Substitutional Ni on the Si site at the C core of the basal 30° Shockley partial dislocation in SiC (No. 186) (4H polytype, Burgers vector 1/3⟨1-100⟩, line along ⟨11-20⟩, glide plane (0001), core structure: glide set, with its core atoms paired along the line, one defect per 12.3 Å of line) was studied in HSE06 on r2SCAN geometries (remark: not checked against measurements), where its most stable charge state (at the core, Fermi level at mid-gap) equals -1 e, its most stable charge state (in the bulk, Fermi level at mid-gap) equals -1 e, its transition level above the bulk valence band (0/-1, at the core) equals 1.18 eV, its transition level above the bulk valence band (+1/0, in the bulk) equals 0.40 eV, its transition level above the bulk valence band (0/-1, in the bulk) equals 0.82 eV and its transition level above the bulk valence band (-1/-2, in the bulk) equals 2.28 eV.
Within PBEsol on r2SCAN geometries, an added Ga atom in a-InGaZnO4 (Fermi level at mid-gap) (remark: not checked against measurements; a learned potential made the glass) is found to have a most stable charge state of 3 e.
Within HSE06 on r2SCAN geometries, an interstitial lithium impurity in amorphous hydrogenated silicon-rich nitride (SiN:H, 13% H) (Fermi level at mid-gap) (remark: not checked against measurements; the glass is a bond-switching model) is found to have a most stable charge state of 1 e.
a single Ge atom inserted into an amorphous SiN:H network with 20 at.% H (Fermi level at mid-gap) was studied in HSE06 on r2SCAN geometries (remark: not checked against measurements; the glass is a bond-switching model; no lower charge was tried; the guest binds to a flaw of the glass in some cells), where its most stable charge state equals 0.00 e.
Within DD-PBE0 on r2SCAN geometries, an extra Zn atom in organosilicate glass (SiCOH), CH2 bridge fraction 25% (Fermi level at mid-gap) (remark: not checked against measurements; the glass is a bond-switching model; no lower charge was tried) is found to have a most stable charge state of 0.00 e.
Interstitial Al at the Frank partial of vacancy type in Si (No. 227) (Burgers vector 1/3⟨111⟩, line along ⟨110⟩, fault plane (111), core structure: 5/7 ring, with every atom fourfold, one defect per 15.4 Å of line) was studied in HSE06 on r2SCAN geometries (remark: not checked against measurements), where its most stable charge state (at the core, Fermi level at mid-gap) equals 0.00 e, its most stable charge state (in the bulk, Fermi level at mid-gap) equals 1 e, its transition level above the bulk valence band (+1/0, at the core) equals 0.48 eV, its transition level above the bulk valence band (0/-1, at the core) equals 0.69 eV and its transition level above the bulk valence band (+2/+1, in the bulk) equals 0.22 eV.
Magnesium on the aluminum sublattice at a threading screw dislocation with b = [0001] in AlN (No. 186) (Burgers vector [0001], line along [0001], lowest core structure found, one defect per 10.0 Å of line) was studied in HSE06 on r2SCAN geometries (remark: not checked against measurements), where its most stable charge state (at the core, Fermi level at mid-gap) equals -1 e, its most stable charge state (in the bulk, Fermi level at mid-gap) equals -1 e, its transition level above the bulk valence band (0/-1, at the core) equals 2.07 eV and its transition level above the bulk valence band (0/-1, in the bulk) equals 0.65 eV.
Within DFT (r2SCAN), an extra Na atom in porous organosilicate dielectric (SiCOH) with 2 CH3 : 3 Si (Fermi level at mid-gap) (remark: not checked against measurements; the glass is a bond-switching model) is found to have a most stable charge state of 1 e.
Within HSE06 on r2SCAN geometries, an extra Ga atom in amorphous In2O3 (Fermi level at mid-gap) (remark: not checked against measurements; a learned potential made the glass) is found to have a most stable charge state of 3 e.
Within DD-PBE0 on r2SCAN geometries, an extra Co atom in amorphous SiOCN with 11% H (Fermi level at mid-gap) (remark: not checked against measurements; the glass is a bond-switching model; this method may prefer other sites) is found to have a most stable charge state of 1 e.
an added K atom in a-TiSi2O6 (Fermi level at mid-gap) was studied in DD-PBE0 on r2SCAN geometries (remark: not checked against measurements; a learned potential made the glass), where its most stable charge state equals 1 e.
one excess Bi atom in methyl-terminated silicate glass (SiCOH) having 2 methyl groups per 3 Si atoms (Fermi level at mid-gap) was studied in PBEsol on r2SCAN geometries (remark: not checked against measurements; the glass is a bond-switching model), where its most stable charge state equals 0.00 e.